Simulation summary

Crystal & Space group & Method & Result \\
\hline
C3Si & P-4m2 & GGA-PBEsol & G$_H$ 263.9 GPa; VRH-averaged elastic modulus E 607.1 GPa; elastic constant C$_{11}$ 655.5 GPa; elastic constant C$_{12}$ 25.30 GPa; elastic constant C$_{13}$ 143.5 GPa \\
Al2 As2 B1 Sb1 & Imm2 & MACE-MPA-0+D3(BJ) (machine-learned potential) & G$_H$ 32.62 GPa; VRH-averaged elastic modulus E 86.97 GPa \\
Ba2ZrSnO6 & Fm-3m & GGA-PBEsol & G$_H$ 94.84 GPa; VRH-averaged elastic modulus E 237.4 GPa; elastic constant C$_{11}$ 299.4 GPa; elastic constant C$_{12}$ 89.03 GPa; elastic constant C$_{44}$ 88.52 GPa \\
ordered Sc$_{0.5}$In$_{0.5}$N & R-3m & PET-MAD-S 1.6 (machine-learned potential) & G$_H$ 114.2 GPa; VRH-averaged elastic modulus E 286.3 GPa; elastic constant C$_{11}$ 384.5 GPa; elastic constant C$_{12}$ 109.3 GPa; elastic constant C$_{13}$ 94.78 GPa; elastic constant C$_{33}$ 375.3 GPa \\